{"compound": "Bi9I2", "space_group": "P2_1/m", "method": "r2SCAN+rVV10", "nearest neighbours (Bi–Bi) [Å]": 3.03, "nearest neighbours (Bi–I) [Å]": 3.09}
{"compound": "Fe7Co", "space_group": "C2/m", "method": "r2SCAN meta-GGA", "states at the Fermi level per eV per atom of its element (Fe 3d)": 0.60, "states at the Fermi level per eV per atom of its element (Co 3d)": 0.27}
{"compound": "Sr3SnS4", "space_group": "Pmmm", "method": "r2SCAN+rVV10 shifted to the HSE06 gap", "refractive index at long wavelengths": 2.55, "electronic permittivity": 6.51, "refractive index at 589 nm": 3.29, "birefringence at long wavelengths": 0.388, "birefringence at 589 nm": 1.756, "onset of direct absorption at 1 per μm [eV]": 2.20}
{"compound": "Cs2Ba2NpO6", "space_group": "C2/m", "method": "r2SCAN shifted to the HSE06 gap", "refractive index at 589 nm (nearly perpendicular to the ab plane)": 1.78, "refractive index at 589 nm (at 3° from a)": 1.83, "refractive index at 589 nm (along b)": 1.85}
{"compound": "Cu15Au4Ge", "space_group": "P4/mmm", "method": "r2SCAN meta-GGA", "nearest neighbours (Cu–Cu) [Å]": 2.57, "nearest neighbours (Cu–Ge) [Å]": 2.57, "nearest neighbours (Cu–Au) [Å]": 2.63}
{"compound": "InGaAl2O6", "space_group": "C2/c", "method": "r2SCAN meta-GGA", "field gradient Vzz (In) [×10²¹ V/m²]": 11.6, "field gradient's asymmetry (In)": 0.59, "quadrupole coupling size (In) [MHz]": 216, "highest NQR line (In) [MHz]": 34.9, "field gradient Vzz (Ga) [×10²¹ V/m²]": -10.4, "field gradient's asymmetry (Ga)": 0.04}
{"compound": "MgAu2Sn", "space_group": "Cmcm", "method": "r2SCAN meta-GGA", "reflectance (450 nm) [%]": 78, "reflectance (550 nm) [%]": 82, "reflectance (633 nm) [%]": 82, "reflectance (650 nm) [%]": 82}
{"compound": "C15H24N2O4", "space_group": "P1", "method": "r2SCAN+rVV10 shifted to the HSE06 gap", "onset of direct absorption at 1 per μm [eV]": 5.27, "calculated onset above band gap [eV]": 0.14, "onset of direct absorption at 10 per μm [eV]": 5.52, "direct absorption at 589 nm [per μm]": 0.00, "efficiency of an ideal solar cell 0.5 μm thick by direct absorption [%]": 0.0}